Density: calculated and measured

Ca11GaSb9 (Iba2). Measurements give 4.355 g/cm³ (orthorhombic, 130 K, from X-ray cell). Calculations give 4.37 g/cm³ with r²SCAN+rVV10.

CsCl-type LiAg (Pm-3m). Experiment gives 5.99 g/cm³ (CsCl type). Calculations give 6.34 g/cm³ with DFT (PBEsol), 5.95 g/cm³ with DFT (PBE) and 6.14 g/cm³ with r2SCAN meta-GGA.

cubic Zn3N2. Measurements give 6.22 g/cm³ (cubic D5_3 type), 6.4 g/cm³ (cubic, calculated from unit cell), 6.222 g/cm³ (cubic) and 6.2 g/cm³ (powder). Calculations give 6.53 g/cm³ with r²SCANh, 6.44 g/cm³ with HSE06 hybrid DFT, 6.49 g/cm³ with r2SCAN meta-GGA, 6.52 g/cm³ with OFR2 and 6.55 g/cm³ with r²SCAN+rVV10.

CaAl9ZrO15(BO3) (P63/m). Measurements give 4 g/cm³ (painite, single crystal) and 4.01 g/cm³ (painite). Calculations give 4.01 g/cm³ with r2SCAN meta-GGA.

rhombohedral B4C (R-3m). Experiment gives 2.52 g/cm³ (boron carbide type), 2.5 g/cm³ (fibre), 2.51 g/cm³ (icosahedral) and 2512 kg/m³, or 2.512 g/cm³ (B4C type). Calculations give 2.567 g/cm³ with DFT-LDA, 2.49 g/cm³ with r2SCAN meta-GGA, 2.51 g/cm³ with SCAN and 2.49 g/cm³ with r²SCAN+rVV10.

Ca4Al6O13 (I-43m). Measurements give 2.5 g/cm³ (sodalite type, single crystal, directly measured density). Calculations give 2.59 g/cm³ with r2SCAN meta-GGA, 2.64 g/cm³ with HSEsol, 2.52 g/cm³ with DFT (PBE), 2.59 g/cm³ with HSE06 hybrid DFT, 2.59 g/cm³ with DFT (PBEsol), 2.61 g/cm³ with r²SCAN+rVV10 and 2.59 g/cm³ with r²SCAN+U.

CaHo2S4 (Pnma). Experiment gives 5.1 g/cm³ (orthorhombic). Calculations give 5.06 g/cm³ with r²SCANh and 5.05 g/cm³ with r2SCAN meta-GGA.

C14 HfAl2. Measurements give 7.532 g/cm³ (X-ray). Calculations give 7.604 g/cm³ with DFT (PBEsol), 7.53 g/cm³ with r2SCAN meta-GGA, 7.58 g/cm³ with r²SCAN+rVV10 and 7.417 g/cm³ with DFT (PBE).

CrB-type CaSi. Measurements give 2.39 g/cm³, 2.386 g/cm³ (X-ray) and 2.32 g/cm³ (orthorhombic). Calculations give 2.377 g/cm³ with DFT (PBE), 2.453 g/cm³ with DFT (PBEsol), 2.39 g/cm³ with r2SCAN meta-GGA and 2.41 g/cm³ with r²SCAN+rVV10.

CsIO4 (Pnma). Experiment gives 4.259 g/cm³ (H0_4) and 4.26 g/cm³. Calculations give 4.22 g/cm³ with r2SCAN meta-GGA.

hexagonal ZrP (P63/mmc). Measurements give 5.57 g/cm³ (β, X-ray). Calculations give 5.599 g/cm³ with DFT (PBEsol) and 5.42 g/cm³ with r2SCAN meta-GGA.

kutnahorite (CaMn(CO3)2). Experiment gives 3.1 g/cm³ (kutnahorite) and 3.12 g/cm³ (kutnahorite, dolomite type, specific gravity). Calculations give 3.19 g/cm³ with r2SCAN meta-GGA, 3.24 g/cm³ with r²SCAN+rVV10, 3.149 g/cm³ with HSE06 hybrid DFT, 3.226 g/cm³ with DFT (PBEsol) and 3.17 g/cm³ with r²SCAN+U.